Calculated properties

At the VASP (PBEsol with hybrid band edges) level, Si, doped with 10^20.25 cm⁻³ Ga and 10^20.6 cm⁻³ C, grown at 900 °C with 10^0 bar of hydrogen, annealed at 725 °C shows a log10 of the holes per cm³ of 20.25, an acceptor level of 0.0431 eV and a supersaturation of 1.45 eV.

At the r²SCAN+rVV10 level, cubic perovskite RbPaO3 shows a volume of 16.7 Å³/atom.

According to HSE, Cd2V2O7 in No. 12 has a theoretical band gap of 3.96 eV.

According to B3LYP-D3(BJ), HF in the presence of O=C(O)C(F)Cl at 5000 Pa and 250 °C (remark: the pressure is the additive's, beside 1,000 Pa of HF) has a helper's saddle energy on nitride of -0.42 eV and a helper's saddle energy on oxide of 0.21 eV.

At the DFT code (PBEsol) level, Ru: the Ru(0001) surface with 1 Cu, 1 O and 1 H added, structure dc0814 shows an energy from the start of -1.97 eV.

At the r²SCAN level, KYTh3As5 in No. 160 shows a density of 6.93 g/cm³, an energy above competing phases of 4 meV/atom, a cohesive energy of 5.19 eV/atom and a states at Fermi level of 0.20 per eV per atom.

According to r²SCAN+rVV10, KIrTe2 in No. 166 has an energy of the cheapest swap of two unlike atoms of 3.49 eV.

According to our DFT code (PBEsol), Si:B (1 B added, 3 Si removed, charge −1, geometry 671326) has an energy from the start of -2.25 eV.